gaseous YMe3 (name: trimethylyttrium) was studied in G0W0@ωB97X-D3(BJ)//ωB97X-D3(BJ) (remark: not checked against measurements), where its binding energy of occupied level 1 (counted from the highest, with levels of like energy grouped) equals 8.6 eV, its binding energy of occupied level 2 (counted from the highest, with levels of like energy grouped) equals 9.4 eV, its binding energy of occupied level 3 (counted from the highest, with levels of like energy grouped) equals 12.9 eV, its binding energy of occupied level 4 (counted from the highest, with levels of like energy grouped) equals 13.1 eV, its binding energy of occupied level 5 (counted from the highest, with levels of like energy grouped) equals 20.8 eV and its binding energy of occupied level 6 (counted from the highest, with levels of like energy grouped) equals 31.9 eV.
Within G0W0@ωB97X-D3(BJ)//ωB97X-D3(BJ), gaseous NbMe4 (name: tetramethylniobium) (remark: not checked against measurements) is found to have a binding energy of occupied level 1 (counted from the highest, with levels of like energy grouped) of 6.6 eV, a binding energy of occupied level 2 (counted from the highest, with levels of like energy grouped) of 9.6 eV, a binding energy of occupied level 3 (counted from the highest, with levels of like energy grouped) of 10.0 eV, a binding energy of occupied level 4 (counted from the highest, with levels of like energy grouped) of 10.3 eV, a binding energy of occupied level 5 (counted from the highest, with levels of like energy grouped) of 13.4 eV and a binding energy of occupied level 6 (counted from the highest, with levels of like energy grouped) of 13.9 eV.
gaseous ZnCl2(CO) (name: carbonyldichlorozinc) was studied in G0W0@ωB97X-D3(BJ)//ωB97X-D3(BJ), where its binding energy of occupied level 1 (counted from the highest, with levels of like energy grouped) equals 11.5 eV.
Within G0W0@ωB97X-D3(BJ)//ωB97X-D3(BJ), gaseous Ta(NH2)4 (name: tetraamidotantalum) (remark: not checked against measurements) is found to have a binding energy of occupied level 1 (counted from the highest, with levels of like energy grouped) of 5.4 eV, a binding energy of occupied level 2 (counted from the highest, with levels of like energy grouped) of 9.1 eV, a binding energy of occupied level 3 (counted from the highest, with levels of like energy grouped) of 9.6 eV, a binding energy of occupied level 4 (counted from the highest, with levels of like energy grouped) of 10.3 eV, a binding energy of occupied level 5 (counted from the highest, with levels of like energy grouped) of 12.6 eV and a binding energy of occupied level 6 (counted from the highest, with levels of like energy grouped) of 12.9 eV.
gaseous Ge(vinyl) (name: vinylgermanium) was studied in G0W0@ωB97X-D3(BJ)//ωB97X-D3(BJ) (remark: not checked against measurements), where its binding energy of occupied level 1 (counted from the highest, with levels of like energy grouped) equals 7.0 eV, its binding energy of occupied level 2 (counted from the highest, with levels of like energy grouped) equals 9.5 eV, its binding energy of occupied level 3 (counted from the highest, with levels of like energy grouped) equals 9.8 eV, its binding energy of occupied level 4 (counted from the highest, with levels of like energy grouped) equals 10.6 eV, its binding energy of occupied level 5 (counted from the highest, with levels of like energy grouped) equals 13.7 eV and its binding energy of occupied level 6 (counted from the highest, with levels of like energy grouped) equals 14.8 eV.
Within G0W0@ωB97X-D3(BJ)//ωB97X-D3(BJ), gaseous GeEt (name: ethylgermanium) (remark: not checked against measurements) is found to have a binding energy of occupied level 1 (counted from the highest, with levels of like energy grouped) of 7.0 eV, a binding energy of occupied level 2 (counted from the highest, with levels of like energy grouped) of 9.0 eV, a binding energy of occupied level 3 (counted from the highest, with levels of like energy grouped) of 9.3 eV, a binding energy of occupied level 4 (counted from the highest, with levels of like energy grouped) of 12.7 eV, a binding energy of occupied level 5 (counted from the highest, with levels of like energy grouped) of 13.1 eV and a binding energy of occupied level 6 (counted from the highest, with levels of like energy grouped) of 13.8 eV.
gaseous Ge(NH2)4 (name: tetraaminogermane) was studied in G0W0@ωB97X-D3(BJ)//ωB97X-D3(BJ), where its binding energy of occupied level 1 (counted from the highest, with levels of like energy grouped) equals 9.4 eV, its binding energy of occupied level 2 (counted from the highest, with levels of like energy grouped) equals 10.3 eV, its binding energy of occupied level 3 (counted from the highest, with levels of like energy grouped) equals 11.1 eV, its binding energy of occupied level 4 (counted from the highest, with levels of like energy grouped) equals 12.6 eV, its binding energy of occupied level 5 (counted from the highest, with levels of like energy grouped) equals 13.7 eV and its binding energy of occupied level 6 (counted from the highest, with levels of like energy grouped) equals 15.9 eV.
Within G0W0@ωB97X-D3(BJ)//ωB97X-D3(BJ), gaseous CF3CHO (name: trifluoroacetaldehyde) is found to have a binding energy of occupied level 1 (counted from the highest, with levels of like energy grouped) of 11.8 eV, a binding energy of occupied level 2 (counted from the highest, with levels of like energy grouped) of 15.4 eV, a binding energy of occupied level 3 (counted from the highest, with levels of like energy grouped) of 15.9 eV, a binding energy of occupied level 4 (counted from the highest, with levels of like energy grouped) of 15.9 eV, a binding energy of occupied level 5 (counted from the highest, with levels of like energy grouped) of 16.5 eV and a binding energy of occupied level 6 (counted from the highest, with levels of like energy grouped) of 17.5 eV.
Within G0W0@ωB97X-D3(BJ)//ωB97X-D3(BJ), gaseous TeCl(NH2) (name: amidochlorotellurium) is found to have a binding energy of occupied level 1 (counted from the highest, with levels of like energy grouped) of 8.5 eV.
gaseous InCl2(NH3) (name: amminedichloroindium) was studied in G0W0@ωB97X-D3(BJ)//ωB97X-D3(BJ) (remark: not checked against measurements), where its binding energy of occupied level 1 (counted from the highest, with levels of like energy grouped) equals 8.3 eV, its binding energy of occupied level 2 (counted from the highest, with levels of like energy grouped) equals 10.8 eV, its binding energy of occupied level 3 (counted from the highest, with levels of like energy grouped) equals 11.0 eV, its binding energy of occupied level 4 (counted from the highest, with levels of like energy grouped) equals 11.2 eV, its binding energy of occupied level 5 (counted from the highest, with levels of like energy grouped) equals 11.5 eV and its binding energy of occupied level 6 (counted from the highest, with levels of like energy grouped) equals 11.9 eV.
gaseous HNO (name: nitroxyl) was studied in G0W0@ωB97X-D3(BJ)//ωB97X-D3(BJ), where its binding energy of occupied level 1 (counted from the highest, with levels of like energy grouped) equals 10.5 eV, its binding energy of occupied level 2 (counted from the highest, with levels of like energy grouped) equals 16.5 eV and its binding energy of occupied level 3 (counted from the highest, with levels of like energy grouped) equals 18.8 eV.
gaseous TaF3Cl (name: chlorotrifluorotantalum) was studied in G0W0@ωB97X-D3(BJ)//ωB97X-D3(BJ) (remark: not checked against measurements), where its binding energy of occupied level 1 (counted from the highest, with levels of like energy grouped) equals 8.6 eV, its binding energy of occupied level 2 (counted from the highest, with levels of like energy grouped) equals 12.8 eV, its binding energy of occupied level 3 (counted from the highest, with levels of like energy grouped) equals 13.0 eV, its binding energy of occupied level 4 (counted from the highest, with levels of like energy grouped) equals 14.0 eV, its binding energy of occupied level 5 (counted from the highest, with levels of like energy grouped) equals 15.4 eV and its binding energy of occupied level 6 (counted from the highest, with levels of like energy grouped) equals 15.7 eV.
Within G0W0@ωB97X-D3(BJ)//ωB97X-D3(BJ), gaseous AlHF (name: fluorohydridoaluminium) (remark: not checked against measurements) is found to have a binding energy of occupied level 1 (counted from the highest, with levels of like energy grouped) of 8.8 eV, a binding energy of occupied level 2 (counted from the highest, with levels of like energy grouped) of 12.6 eV, a binding energy of occupied level 3 (counted from the highest, with levels of like energy grouped) of 13.5 eV, a binding energy of occupied level 4 (counted from the highest, with levels of like energy grouped) of 15.0 eV, a binding energy of occupied level 5 (counted from the highest, with levels of like energy grouped) of 16.6 eV and a binding energy of occupied level 6 (counted from the highest, with levels of like energy grouped) of 35.9 eV.
gaseous SiI3 (name: triiodosilyl radical) was studied in G0W0@ωB97X-D3(BJ)//ωB97X-D3(BJ) (remark: not checked against measurements), where its binding energy of occupied level 1 (counted from the highest, with levels of like energy grouped) equals 8.4 eV, its binding energy of occupied level 2 (counted from the highest, with levels of like energy grouped) equals 9.7 eV, its binding energy of occupied level 3 (counted from the highest, with levels of like energy grouped) equals 10.0 eV, its binding energy of occupied level 4 (counted from the highest, with levels of like energy grouped) equals 10.5 eV, its binding energy of occupied level 5 (counted from the highest, with levels of like energy grouped) equals 11.2 eV and its binding energy of occupied level 6 (counted from the highest, with levels of like energy grouped) equals 11.7 eV.
Within G0W0@ωB97X-D3(BJ)//ωB97X-D3(BJ), gaseous GeF2I2 (name: difluorodiiodogermane) is found to have a binding energy of occupied level 1 (counted from the highest, with levels of like energy grouped) of 10.6 eV, a binding energy of occupied level 2 (counted from the highest, with levels of like energy grouped) of 11.1 eV, a binding energy of occupied level 3 (counted from the highest, with levels of like energy grouped) of 12.2 eV, a binding energy of occupied level 4 (counted from the highest, with levels of like energy grouped) of 14.1 eV, a binding energy of occupied level 5 (counted from the highest, with levels of like energy grouped) of 14.9 eV and a binding energy of occupied level 6 (counted from the highest, with levels of like energy grouped) of 15.2 eV.
Within G0W0@ωB97X-D3(BJ)//ωB97X-D3(BJ), gaseous Te(OMe)2 (name: dimethoxotellurium) is found to have a binding energy of occupied level 1 (counted from the highest, with levels of like energy grouped) of 8.1 eV.
Within G0W0@ωB97X-D3(BJ)//ωB97X-D3(BJ), gaseous ZnCl2(C2H4) (name: dichloro(ethylene)zinc) is found to have a binding energy of occupied level 1 (counted from the highest, with levels of like energy grouped) of 11.0 eV.
Within G0W0@ωB97X-D3(BJ)//ωB97X-D3(BJ), gaseous TiMeCl3 (name: trichloro(methyl)titanium) (remark: not checked against measurements) is found to have a binding energy of occupied level 1 (counted from the highest, with levels of like energy grouped) of 11.1 eV, a binding energy of occupied level 2 (counted from the highest, with levels of like energy grouped) of 11.8 eV, a binding energy of occupied level 3 (counted from the highest, with levels of like energy grouped) of 12.1 eV, a binding energy of occupied level 4 (counted from the highest, with levels of like energy grouped) of 12.7 eV, a binding energy of occupied level 5 (counted from the highest, with levels of like energy grouped) of 13.2 eV and a binding energy of occupied level 6 (counted from the highest, with levels of like energy grouped) of 13.7 eV.
Within G0W0@ωB97X-D3(BJ)//ωB97X-D3(BJ), gaseous IrO2F2 (name: difluorodioxoiridium) (remark: not checked against measurements) is found to have a binding energy of occupied level 1 (counted from the highest, with levels of like energy grouped) of 10.9 eV, a binding energy of occupied level 2 (counted from the highest, with levels of like energy grouped) of 11.5 eV, a binding energy of occupied level 3 (counted from the highest, with levels of like energy grouped) of 13.5 eV, a binding energy of occupied level 4 (counted from the highest, with levels of like energy grouped) of 13.7 eV, a binding energy of occupied level 5 (counted from the highest, with levels of like energy grouped) of 14.6 eV and a binding energy of occupied level 6 (counted from the highest, with levels of like energy grouped) of 15.1 eV.
Within G0W0@ωB97X-D3(BJ)//ωB97X-D3(BJ), gaseous Mo(dmae)2 (name: bis(2-dimethylaminoethoxo)molybdenum) (remark: not checked against measurements; a ground state's spin is unsure) is found to have a binding energy of occupied level 1 (counted from the highest, with levels of like energy grouped) of 5.4 eV, a binding energy of occupied level 2 (counted from the highest, with levels of like energy grouped) of 6.2 eV, a binding energy of occupied level 3 (counted from the highest, with levels of like energy grouped) of 6.7 eV, a binding energy of occupied level 4 (counted from the highest, with levels of like energy grouped) of 7.0 eV, a binding energy of occupied level 5 (counted from the highest, with levels of like energy grouped) of 8.3 eV and a binding energy of occupied level 6 (counted from the highest, with levels of like energy grouped) of 8.5 eV.
gaseous LaCl3(PMe3) (name: trichloro(trimethylphosphine)lanthanum) was studied in G0W0@ωB97X-D3(BJ)//ωB97X-D3(BJ) (remark: not checked against measurements), where its binding energy of occupied level 1 (counted from the highest, with levels of like energy grouped) equals 9.9 eV, its binding energy of occupied level 2 (counted from the highest, with levels of like energy grouped) equals 10.8 eV, its binding energy of occupied level 3 (counted from the highest, with levels of like energy grouped) equals 11.0 eV, its binding energy of occupied level 4 (counted from the highest, with levels of like energy grouped) equals 11.5 eV, its binding energy of occupied level 5 (counted from the highest, with levels of like energy grouped) equals 12.7 eV and its binding energy of occupied level 6 (counted from the highest, with levels of like energy grouped) equals 14.4 eV.
gaseous Zr(NH2)(NMe2) (name: amido(dimethylamido)zirconium) was studied in G0W0@ωB97X-D3(BJ)//ωB97X-D3(BJ) (remark: not checked against measurements; a ground state's spin is unsure; spin-contaminated), where its binding energy of occupied level 1 (counted from the highest, with levels of like energy grouped) equals 5.8 eV, its binding energy of occupied level 2 (counted from the highest, with levels of like energy grouped) equals 5.8 eV, its binding energy of occupied level 3 (counted from the highest, with levels of like energy grouped) equals 8.6 eV, its binding energy of occupied level 4 (counted from the highest, with levels of like energy grouped) equals 9.6 eV, its binding energy of occupied level 5 (counted from the highest, with levels of like energy grouped) equals 11.2 eV and its binding energy of occupied level 6 (counted from the highest, with levels of like energy grouped) equals 12.6 eV.
Within G0W0@ωB97X-D3(BJ)//ωB97X-D3(BJ), gaseous Si(CH2tBu)Cl3 (name: trichloro(neopentyl)silane) is found to have a binding energy of occupied level 1 (counted from the highest, with levels of like energy grouped) of 11.0 eV, a binding energy of occupied level 2 (counted from the highest, with levels of like energy grouped) of 11.7 eV, a binding energy of occupied level 3 (counted from the highest, with levels of like energy grouped) of 11.8 eV, a binding energy of occupied level 4 (counted from the highest, with levels of like energy grouped) of 12.1 eV, a binding energy of occupied level 5 (counted from the highest, with levels of like energy grouped) of 12.2 eV and a binding energy of occupied level 6 (counted from the highest, with levels of like energy grouped) of 12.5 eV.
Within G0W0@ωB97X-D3(BJ)//ωB97X-D3(BJ), gaseous Ni(OH)(hfac) (name: (hexafluoroacetylacetonato)(hydroxo)nickel) (remark: not checked against measurements) is found to have a binding energy of occupied level 1 (counted from the highest, with levels of like energy grouped) of 10.3 eV, a binding energy of occupied level 2 (counted from the highest, with levels of like energy grouped) of 10.4 eV, a binding energy of occupied level 3 (counted from the highest, with levels of like energy grouped) of 10.6 eV, a binding energy of occupied level 4 (counted from the highest, with levels of like energy grouped) of 11.3 eV, a binding energy of occupied level 5 (counted from the highest, with levels of like energy grouped) of 11.4 eV and a binding energy of occupied level 6 (counted from the highest, with levels of like energy grouped) of 11.4 eV.
Within G0W0@ωB97X-D3(BJ)//ωB97X-D3(BJ), gaseous AlMeI (name: iodo(methyl)aluminium) (remark: not checked against measurements) is found to have a binding energy of occupied level 1 (counted from the highest, with levels of like energy grouped) of 7.9 eV, a binding energy of occupied level 2 (counted from the highest, with levels of like energy grouped) of 9.9 eV, a binding energy of occupied level 3 (counted from the highest, with levels of like energy grouped) of 10.0 eV, a binding energy of occupied level 4 (counted from the highest, with levels of like energy grouped) of 10.6 eV, a binding energy of occupied level 5 (counted from the highest, with levels of like energy grouped) of 11.1 eV and a binding energy of occupied level 6 (counted from the highest, with levels of like energy grouped) of 12.8 eV.
gaseous SiMe2(OSiH3) (name: dimethyl(siloxo)silicon) was studied in G0W0@ωB97X-D3(BJ)//ωB97X-D3(BJ) (remark: not checked against measurements), where its binding energy of occupied level 1 (counted from the highest, with levels of like energy grouped) equals 7.7 eV, its binding energy of occupied level 2 (counted from the highest, with levels of like energy grouped) equals 10.8 eV, its binding energy of occupied level 3 (counted from the highest, with levels of like energy grouped) equals 11.0 eV, its binding energy of occupied level 4 (counted from the highest, with levels of like energy grouped) equals 11.7 eV, its binding energy of occupied level 5 (counted from the highest, with levels of like energy grouped) equals 11.9 eV and its binding energy of occupied level 6 (counted from the highest, with levels of like energy grouped) equals 12.1 eV.
gaseous ReH2 (name: rhenium dihydride) was studied in G0W0@ωB97X-D3(BJ)//ωB97X-D3(BJ) (remark: not checked against measurements; a ground state's spin is unsure), where its binding energy of occupied level 1 (counted from the highest, with levels of like energy grouped) equals 8.8 eV, its binding energy of occupied level 2 (counted from the highest, with levels of like energy grouped) equals 9.9 eV, its binding energy of occupied level 3 (counted from the highest, with levels of like energy grouped) equals 10.4 eV, its binding energy of occupied level 4 (counted from the highest, with levels of like energy grouped) equals 10.6 eV, its binding energy of occupied level 5 (counted from the highest, with levels of like energy grouped) equals 11.1 eV and its binding energy of occupied level 6 (counted from the highest, with levels of like energy grouped) equals 11.3 eV.
gaseous CH2OMe (name: methoxymethyl radical) was studied in G0W0@ωB97X-D3(BJ)//ωB97X-D3(BJ) (remark: not checked against measurements), where its binding energy of occupied level 1 (counted from the highest, with levels of like energy grouped) equals 7.7 eV, its binding energy of occupied level 2 (counted from the highest, with levels of like energy grouped) equals 11.8 eV, its binding energy of occupied level 3 (counted from the highest, with levels of like energy grouped) equals 12.6 eV, its binding energy of occupied level 4 (counted from the highest, with levels of like energy grouped) equals 13.0 eV, its binding energy of occupied level 5 (counted from the highest, with levels of like energy grouped) equals 14.3 eV and its binding energy of occupied level 6 (counted from the highest, with levels of like energy grouped) equals 16.1 eV.
gaseous Pt(CO)4 (name: tetracarbonylplatinum) was studied in G0W0@ωB97X-D3(BJ)//ωB97X-D3(BJ) (remark: not checked against measurements), where its binding energy of occupied level 1 (counted from the highest, with levels of like energy grouped) equals 9.1 eV, its binding energy of occupied level 2 (counted from the highest, with levels of like energy grouped) equals 11.3 eV, its binding energy of occupied level 3 (counted from the highest, with levels of like energy grouped) equals 16.3 eV, its binding energy of occupied level 4 (counted from the highest, with levels of like energy grouped) equals 17.2 eV, its binding energy of occupied level 5 (counted from the highest, with levels of like energy grouped) equals 19.3 eV and its binding energy of occupied level 6 (counted from the highest, with levels of like energy grouped) equals 19.7 eV.
Within G0W0@ωB97X-D3(BJ)//ωB97X-D3(BJ), gaseous MnBr(CO) (name: bromo(carbonyl)manganese) (remark: not checked against measurements) is found to have a binding energy of occupied level 1 (counted from the highest, with levels of like energy grouped) of 7.4 eV, a binding energy of occupied level 2 (counted from the highest, with levels of like energy grouped) of 9.8 eV, a binding energy of occupied level 3 (counted from the highest, with levels of like energy grouped) of 10.0 eV, a binding energy of occupied level 4 (counted from the highest, with levels of like energy grouped) of 10.3 eV, a binding energy of occupied level 5 (counted from the highest, with levels of like energy grouped) of 10.3 eV and a binding energy of occupied level 6 (counted from the highest, with levels of like energy grouped) of 10.4 eV.
Within G0W0@ωB97X-D3(BJ)//ωB97X-D3(BJ), gaseous Ti(NMe2)(OH) (name: (dimethylamido)(hydroxo)titanium) (remark: not checked against measurements) is found to have a binding energy of occupied level 1 (counted from the highest, with levels of like energy grouped) of 6.3 eV, a binding energy of occupied level 2 (counted from the highest, with levels of like energy grouped) of 7.2 eV, a binding energy of occupied level 3 (counted from the highest, with levels of like energy grouped) of 8.3 eV, a binding energy of occupied level 4 (counted from the highest, with levels of like energy grouped) of 10.8 eV, a binding energy of occupied level 5 (counted from the highest, with levels of like energy grouped) of 11.3 eV and a binding energy of occupied level 6 (counted from the highest, with levels of like energy grouped) of 13.2 eV.
gaseous InMe2(PH3) (name: dimethyl(phosphine)indium) was studied in G0W0@ωB97X-D3(BJ)//ωB97X-D3(BJ) (remark: not checked against measurements), where its binding energy of occupied level 1 (counted from the highest, with levels of like energy grouped) equals 6.2 eV, its binding energy of occupied level 2 (counted from the highest, with levels of like energy grouped) equals 8.6 eV, its binding energy of occupied level 3 (counted from the highest, with levels of like energy grouped) equals 9.0 eV, its binding energy of occupied level 4 (counted from the highest, with levels of like energy grouped) equals 10.1 eV, its binding energy of occupied level 5 (counted from the highest, with levels of like energy grouped) equals 10.4 eV and its binding energy of occupied level 6 (counted from the highest, with levels of like energy grouped) equals 12.7 eV.